DFT results

K2BaMnV2O8 in P-3m1, neutral potassium vacancy, 28-atom cell by DFT (PBEsol) -> M_tot per cell 9 μ_B, largest local magnetic moment (spin contribution) 4.033 μ_B
Sr3Al2As4 in C2/c, titanium substituting for aluminum, 1 in 8 by DFT (PBEsol) -> M_tot per cell 1 μ_B, largest local magnetic moment (spin contribution) 0.545 μ_B
Sc3CoZn2 in P4/mmm, neutral scandium vacancy (next to 4 Co, 6 Sc and 4 Zn), 24-atom cell by r2SCAN meta-GGA (remark: doubtful) -> M_tot per cell 1.485 μ_B
IrAsTe in Pmn21, neutral iridium-on-tellurium antisite defect, 24-atom cell by PBEsol+SOC (remark: doubtful) -> M_tot per cell 0.060 μ_B, largest local magnetic moment (spin contribution) 0.021 μ_B
SrH12O6Cl2 in P321, selenium substituting for chlorine, 1 in 4 by vdW-DF-cx -> M_tot per cell 1 μ_B, largest local magnetic moment (spin contribution) 0.509 μ_B
ZnO2 in Pa-3, Nb substituting for Zn, 1 in 8 by N12 -> M_tot per cell 2.998 μ_B, largest local magnetic moment (spin contribution) 0.552 μ_B
BaSi4O9 in P-6c2, iridium substituting for silicon (4-fold site), 1 in 8 by r2SCAN meta-GGA -> M_tot per cell 1 μ_B, largest local magnetic moment (spin contribution) 0.406 μ_B
Ga2S2Te in I41md, beryllium substituting for gallium, 1 in 16 by DFT-LDA (remark: doubtful: the moment doesn't fit the electron count, so bands are partly filled on this k-mesh) -> M_tot per cell 0.662 μ_B, largest local magnetic moment (spin contribution) 0.170 μ_B
Mg2ZnO3 in P42/mmc, Li substituting for Zn, 1 in 4 by r²SCAN+D3(BJ)-ATM -> M_tot per cell 1 μ_B, largest local magnetic moment (spin contribution) 0.132 μ_B
zinc germanate (Zn2GeO4) in R-3, gallium substituting for germanium, 1 in 6 by OFR2 -> M_tot per cell 1 μ_B, largest local magnetic moment (spin contribution) 0.223 μ_B
ScIn6GaN8 in Pm, neutral native nitrogen interstitial, 32-atom cell by r²SCAN+D3(BJ) -> M_tot per cell 1 μ_B, largest local magnetic moment (spin contribution) 0.305 μ_B
rhombohedral graphite (carbon) in R-3m, lithium on a lattice site, 1 in 50 by rMS-RPBEl -> M_tot per cell 3 μ_B, largest local magnetic moment (spin contribution) 0.447 μ_B